Task: estimate the DFT (PBEsol) result for a neutral nickel antisite on the copper site (NiCu) in L11 NiCu (R-3m) (32-atom cell) (remark: doubtful: the cells may be in different spin or electronic states, so their differences needn't come from the stated change).
Answer: near-E_F spin polarization -26.04 %, total magnetic moment per cell 4.119 μB and largest on-site spin moment 0.386 μB